Computed values

| compound | space group | system | functional | remark | result |
|---|---|---|---|---|---|
| Al₃V | I4/mmm, no. 139 | v_Al-Nᵢ, vacancy on the 2b Al site, D022 structure | r2SCAN | not checked against measurements | ΔEf relative to the most stable N site (Al-rich limit set by E_f = 0 for a native defect) 1.78 eV; ΔEf relative to the most stable N site (V-rich limit set by E_f = 0 for a native defect) 0.17 eV; E_f − E_f,min for N sites at mid-range chemical potentials 0.57 eV |
| Pt₂Si | I4/mmm, no. 139 | off-center N_Si | RPBE | not checked against measurements; only metastable, as the same atoms are lower as a pair | ΔEf relative to the most stable N site (Pt-rich limit set by E_f = 0 for a native defect) 0.58 eV |
| NbSi2 | P6222 | off-center N on Si's site | RPBE | not checked against measurements | ΔEf relative to the most stable N site (Nb-rich limit set by E_f = 0 for a native defect) 0.00 eV; ΔEf relative to the most stable N site (Si-rich limit set by E_f = 0 for a native defect) 2.78 eV; E_f − E_f,min for N sites at mid-range chemical potentials 0.96 eV |
| Al₃Li | Pm3̄m, no. 221 | V_Li-Nᵢ | r2SCAN | not checked against measurements; may not be converged with the cell's size | ΔEf relative to the most stable N site (Al-rich limit set by E_f = 0 for a native defect) 0.55 eV; ΔEf relative to the most stable N site (Li-rich limit set by E_f = 0 for a native defect) 0.92 eV; E_f − E_f,min for N sites at mid-range chemical potentials 0.74 eV |